Computed values

[GGA-PBE] MgZn4O5 (space group #44): enthalpy of formation = -1.82 eV atom⁻¹
[GGA-PBE] Mn2Ga2Ge (space group #116): enthalpy of formation = 0.09 eV atom⁻¹
[PET-OMat-S (machine-learned potential)] Y3Sc2InN6 (space group #156): enthalpy of formation = -1.47 eV atom⁻¹
[r²SCAN] Ga2SeS, two-dimensional structure: enthalpy of formation = -0.73 eV atom⁻¹
[GGA-PBEsol] SnPb3Se2Te2 (space group Pm) (remark: doubtful: it includes the strain energy of another functional's geometry): enthalpy of formation = -0.37 eV atom⁻¹
[PET-OMat-S+D3(BJ) (machine-learned potential)] PbSi3C4 (space group #156): enthalpy of formation = 0.33 eV atom⁻¹
[GGA-PBE] Zr3Ni3Sb4 (space group #220): enthalpy of formation = -0.66 eV atom⁻¹
[PBE+U] Na3BiMn2O6 (space group #70): enthalpy of formation = -1.84 eV atom⁻¹
[GGA-PBEsol] Li2ZrSO6 (space group #146) (remark: doubtful: two programs disagree under PBEsol): enthalpy of formation = -2.04 eV atom⁻¹
[LDA] Cu2YGaS4 (space group #82): enthalpy of formation = -1.02 eV atom⁻¹
[PET-OMat-S (machine-learned potential)] Rh3Cu4Al5 (space group #35): enthalpy of formation = -0.23 eV atom⁻¹
[GGA-PBE] PtCu (space group #187): enthalpy of formation = -0.15 eV atom⁻¹
[r²SCAN+rVV10] Be3MgO4 (space group #121): enthalpy of formation = -2.89 eV atom⁻¹
[LDA] SnPbS2 (space group Pmn21) (remark: doubtful: it includes the strain energy of another functional's geometry): enthalpy of formation = -0.55 eV atom⁻¹
[GGA-PBE] Ni5Au7AgSb3 (space group #38) (remark: doubtful: it includes the strain energy of another functional's geometry): enthalpy of formation = 0.17 eV atom⁻¹
[PET-OMat-S (machine-learned potential)] Zr3Si3N8 (space group P-6): enthalpy of formation = -1.14 eV atom⁻¹